Calculated properties

We ran r2SCAN+rVV10 on La3Cs2SbTe4 (space group R-3m, #166) and found that its magnetic moment per atom is 0.00 Bohr magnetons per atom. When thallium iodide (TlI) (space group F-43m, #216) is calculated with DFT-PBE, the magnetic moment per atom is 0.00 Bohr magnetons per atom. When potassium tetrafluorocobaltate(II) (K2CoF4) (space group I4/mmm, #139) is calculated with r2SCAN+U, the magnetic moment per atom is 0.43 Bohr magnetons per atom. We ran DFT-r2SCAN on Gd5Rb17O16 (space group P-1, #2) (remark: the magnetic order is undecided) and found that its magnetic moment per atom is 0.00 Bohr magnetons per atom. When GaCdPt (space group P4/nmm, #129) is calculated with DFT-r2SCAN, the magnetic moment per atom is 0.00 Bohr magnetons per atom. When GaCuSeS (space group I212121, #24) is calculated with DFT-HSE06, the magnetic moment per atom is 0.00 Bohr magnetons per atom. When FeCaGe (space group P4/nmm, #129) is calculated with DFT-r2SCAN, the magnetic moment per atom is 0.00 Bohr magnetons per atom. We ran DFT-r2SCAN on TcWK2O6 (space group R-3m, #166) and found that its magnetic moment per atom is 0.00 Bohr magnetons per atom.